PBE+D3(BJ) gives Hf$_2$Se$_3$Te [P3m1, No. 156] an enthalpy of formation of -1.04 eV atom⁻¹.

PBE gives Al$_4$C$_2$Ge [R3m, No. 160] an enthalpy of formation of 0.12 eV atom⁻¹.

PBE+U predicts that LiTlCrF$_6$ [P$\bar{3}$, No. 147] has an enthalpy of formation of -2.67 eV atom⁻¹.

PBEsol gives Al$_3$PAsSb [P3m1, No. 156] an enthalpy of formation of -0.32 eV atom⁻¹.